First-principles data

## Cu2Zn0.875Mg0.125SiS4 [No. 31], statistically disordered mixed crystal
r2SCAN meta-GGA results
mixing energy: 0.6 meV atom⁻¹
interaction parameter Ω: 0.043 eV per shared site
mass per unit volume: 3.96 g/cm^3
excess volume over the linear Vegard interpolation between end members: 0.0 %